Simulation summary

Formula & Space group & Case & Theory & Principal ¹³C hyperfine value (smallest in size) [MHz] & Principal ¹³C hyperfine value (middle in size) [MHz] & Principal ¹³C hyperfine value (largest in size) [MHz] & Core-polarization part of the isotropic ¹³C hyperfine coupling [MHz] \\
\hline
C & Fd-3m & Al on C's site next to S on C's site, charge 0, spin 1/2, about Cs symmetry, nucleus: C with 4 C at 1.51 to 1.58 Å, 2.43 Å from the atom with the most spin, mean of 2 alike & HSE06 hybrid DFT & 23.4 & 25.0 & 26.5 & 0.86 \\